DFT results

crystal; symmetry; system; experimental value; theory; remark; result
Sr2Ge3Al; No. 187; -; -; r²SCAN+SOC; doubtful; mean density of states in a window of roughly ±0.2 eV centred on E_F 0.408 states/eV per atom
Cd6S5Se; P31m; -; -; Stillinger-Weber (force field); -; "Hill-averaged shear modulus G_H 39.73 GPa; aggregate Young's modulus Y (VRH) 97.56 GPa; c11 114.8 GPa; c12 34.44 GPa; c13 30.03 GPa; c33 119.2 GPa"
NiCo3Fe6; No. 38; -; -; DFT-r2SCAN; -; volume 11.4 Å³ per atom
AuSr2P; No. 160; -; -; TASK; doubtful; reciprocal of the direction-averaged inverse hole effective mass 1.682 m_0
Ba2BiSbO6; R-3; -; -; DFT-HSE06; -; frequency of the highest optical mode at Γ in the computed cell 700.8 cm-1
ZnPdYLa; No. 38; -; -; r²SCAN+SOC; -; theoretical energy gap 0.00 eV
Ti2HfC; P63/mmc; -; -; r²SCAN+SOC; -; mean density of states in a window of roughly ±0.2 eV centred on E_F 0.612 states/eV per atom
GaKF4; No. 123; -; -; DFT-HSE06; -; theoretical E_g^dir 8.190 eV
Ag2Au3PtPd4La2; No. 6; -; -; DFT-r2SCAN; -; theoretical energy gap 0.00 eV
Sr2OIBr; No. 46; +0.75% (100) biaxial strain; -; DFT-PBEsol; -; volume 29.1 Å³ per atom
ZnTe; F-43m; +1.5% biaxial strain in the (111) plane; -; DFT-r2SCAN; -; "energy difference ΔE with respect to the unstrained lattice 3.995 meV atom⁻¹; mean biaxial stress (tension positive) 1.516 GPa"
YP5; No. 11; -; -; SG4; -; lowest optical phonon frequency at Γ (imaginary shown as negative) 105.1 cm-1
Rh5Ta3; No. 38; cell parameters taken from Mo3Rh5; -; DFT-HSE06; -; theoretical energy gap 0.00 eV
HfLi2Cl6; No. 148; -; -; DD-r²SCANH; -; theoretical E_g^dir 7.511 eV
LiNbO3-type TiZnO3; No. 161; under uniaxial strain of -0.8% in the [1-100] direction; unstrained TiZnO3 (R-3): band gap = 3.1 eV; DD-RSH-CAM; -; theoretical energy gap 5.82 eV
Pt4Pd6LiCu; I4/mmm; -; -; DFT (LDA); -; mean density of states in a window of roughly ±0.4 eV centred on E_F 1.309 states/eV per atom